Calculated properties

compound & space group & case & method & result \\
\hline
MnCr2O4 & #216 & neutral Vac_{Cr} defect, 28 atoms per supercell, pure elements as reference & r²SCAN & E_form 5.60 eV \\
In2SeS & #160 & neutral Vac_{Se} defect, supercell of 28 atoms & HSE06@PBE & theoretical largest E_g near the Fermi energy 1.342 eV; theoretical HOMO-LUMO gap 1.342 eV \\